DFT results

r²SCAN predicts that BiNiIn(1 1 0) surface [#216] (slab thickness = 4.5 Å) has a work function of 4.08 eV. HISS gives Mo5Ta4Ti(1 1 0) surface [#123] (slab thickness = 6.8 Å) (remark: doubtful) an electronic density of states near the Fermi level (within about 0.2 eV) of 0.645 states/eV per atom. r²SCAN gives Sb substituting for Mg in MgAl2O4 [Cmcm] (1 in 10) a substitution energy E_sub of 9.54 eV. r2SCAN+SOC gives Hf incorporated on the Ta sublattice (HfTa) in TaYGe [#139] (1 out of 10) (remark: doubtful: it includes the strain energy of another functional's geometry) a substitution energy E_sub of -0.20 eV. PBEsol gives Cs2MnSnTe4 [Fddd] a largest single-site spin moment (m_max) of 4.236 μ_B. LDA gives Al6Cu2AgNi(11-20) surface [#156] (slab thickness = 4.1 Å) an electronic density of states near the Fermi level (within about 0.2 eV) of 0.353 states/eV per atom. HSE06 gives B3NPAs(0 1 0) surface [#8] (slab thickness = 5.9 Å) a conduction band minimum below the vacuum level of 3.92 eV. r²SCAN predicts that CrNbMo2W2C6 [#8] has an E_form of -0.14 eV/atom. HSE06 predicts that the (010) surface of Pt5In [Cmmm] (11.9 Å film) has an electronic density of states near the Fermi level (within about 0.2 eV) of 0.637 states/eV per atom. r²SCAN gives a neutral missing P atom (VP) (8-fold site) in Co7P4 [#187] (supercell of 33 atoms) an electronic density of states near the Fermi level (within about 0.4 eV) of 0.572 states/eV per atom, a near-EF spin polarization of -41.59 %, a total spin magnetic moment of the cell of 12.52 μ_B and a largest single-site spin moment (m_max) of 1.912 μ_B. r2SCAN+SOC gives CaCu2GaGe [Imm2] an electronic density of states near the Fermi level (within about 0.4 eV) of 0.353 states/eV per atom. PBEsol+U+D3(BJ) gives a (11-20) film of PtGdP (thickness t ≈ 10 Å) a net magnetic moment μ of 2.38 Bohr magnetons per atom. HSE06 gives CuAg2Mg(1 0 0) surface [#139] (slab thickness = 4.0 Å) a calculated band-gap energy of 0.00 eV. AM05 predicts that the (1 1 1) face of cesium hexabromotungstate(IV) [#225] (slab thickness = 12.2 Å) has an electronic density of states near the Fermi level (within about 0.2 eV) of 1.406 states/eV per atom. r²SCAN gives AlInPSb(11-20) surface [#156] (slab thickness = 10.6 Å) a conduction band minimum below the vacuum level of 3.87 eV. HSE12s predicts that a (010) film of Sc2ZrNiAu2Al3 (about 12 Å thick ({10-10} on the underlying hexagonal axes)) has a calculated band-gap energy of 0.00 eV.